Simulation summary

Compound; Space group; Method; Result
LaAlSi2; P-3m1; phonons alone in PBEsol, at 300 K; electron MFP at 300 K 10.2 nm
LiAg2CoF6; C2/m; r2SCAN+U; V/N 11.7 A^3/atom
AlOI; Pca2_1; r2SCAN+rVV10; "volumetric mass density 4.17 g/cm^3; formation energy with respect to competing phases 80 meV/atom; E_coh 4.80 eV atom⁻¹"
Th3InC; Pm-3m; PBEsol; "volumetric mass density 10.76 g/cm^3; density of states at the Fermi level 0.89 per eV per atom"
Hf3N2S; P-6m2; r2SCAN; V/N 13.3 A^3/atom
Li4AgH3; R-3m; r2SCAN, for the best-conducting or the mean polarisation; lowest plasmon energy (best-conducting or mean polarization) 2.72 eV
MgIn2Te4; I-4; r2SCAN; high-frequency dielectric constant ε∞ 7.54
LiMgN; R-3m; r2SCAN; E_f -0.74 eV atom⁻¹